{"formula": "Y2Os2Ge2B", "sg": "#12", "xc": "r²SCAN", "volume [Å³ per atom]": 18.0}
{"formula": "Pd4ZnAl3", "sg": "#166", "xc": "r²SCAN", "volume [Å³ per atom]": 14.1}
{"formula": "Na3Sr2WO6", "sg": "#12", "xc": "r2SCAN+U", "volume [Å³ per atom]": 14.1}
{"formula": "CaVF4", "sg": "I41md", "xc": "r2SCAN+U", "volume [Å³ per atom]": 14.1}
{"formula": "Cs2ZnFe(CN)6", "sg": "#225", "xc": "r²SCAN", "volume [Å³ per atom]": 17.3}
{"formula": "YScMg", "sg": "#107", "xc": "r²SCAN", "volume [Å³ per atom]": 26.9}
{"formula": "Na5AuO2Se", "sg": "#123", "xc": "r²SCAN", "volume [Å³ per atom]": 19.9}
{"formula": "K2MgPu3O12", "sg": "#2", "xc": "r²SCAN", "volume [Å³ per atom]": 17.2}
{"formula": "YCr6Ge6", "sg": "Amm2", "xc": "r²SCAN", "volume [Å³ per atom]": 15.8}
{"formula": "Rb3La(PO4)2", "sg": "#164", "xc": "r²SCAN", "volume [Å³ per atom]": 17.4}
{"formula": "(PCl4)(Cl3)", "sg": "#113", "xc": "r2SCAN+rVV10", "volume [Å³ per atom]": 29.1}
{"formula": "Ca2SiSe4", "sg": "#11", "xc": "r2SCAN+rVV10", "volume [Å³ per atom]": 25.1}